Simulation summary

- Al₇Cu [Fm-3m, No. 225]: r²SCAN magnetic moment per atom 0.00 Bohr magnetons per atom
- PtPd₂Ti₂ [Cmcm, No. 63]: r2SCAN+rVV10 magnetic moment per atom 0.00 Bohr magnetons per atom
- RhMoP [Pnma, No. 62]: r²SCAN magnetic moment per atom 0.00 Bohr magnetons per atom
- Sn₂Pd₈As [P4/mmm, No. 123]: LDA magnetic moment per atom 0.00 Bohr magnetons per atom
- CdI2-type MgI2 [P-3m1]: rev-vdW-DF2 magnetic moment per atom 0.00 Bohr magnetons per atom
- Mg₂AgF₅ [Cmcm, No. 63]: r²SCAN magnetic moment per atom 0.00 Bohr magnetons per atom
- Pb₃Rh₂Co [Pmma, No. 51]: r²SCAN magnetic moment per atom 0.05 Bohr magnetons per atom
- CaHg16Cd15O32 [C2/m]: r2SCANh magnetic moment per atom 0.00 Bohr magnetons per atom
- CsK3Li12Si4O16 [I4/m]: r²SCAN magnetic moment per atom 0.00 Bohr magnetons per atom
- GaCo₄Fe₂Si [P4/mmm, No. 123]: r²SCAN magnetic moment per atom 1.37 Bohr magnetons per atom
- AlTa₃ [Pm-3n, No. 223]: r2SCAN+rVV10 magnetic moment per atom 0.00 Bohr magnetons per atom
- Ag₄Mg₆Ba [P-6m2, No. 187]: r²SCAN magnetic moment per atom 0.00 Bohr magnetons per atom